Computed values

- β-Ga2O3, C_O-Zn_Ga pair, q = +3, 4-coordinate Ga and 3-coordinate O sites, point group C1: RPBE at r2SCAN's lattice interatomic distance d_C–O from the defect C, averaged over 3 adjacent O atoms 1.300 Å
- alpha-quartz SiO2 [P3_221], C_Si-N_O pair, charge state 0, C1 symmetry: PBEsol at r2SCAN's lattice interatomic distance d_C–O from the defect C, averaged over 3 adjacent O atoms 1.404 Å, length of the defect's N-C bond 1.416 Å
- sapphire (Al2O3), C_Al-Zn_Al pair, charge state 0, C1 symmetry: RPBE at r2SCAN's lattice interatomic distance d_C–O from the defect C, averaged over 3 adjacent O atoms 1.302 Å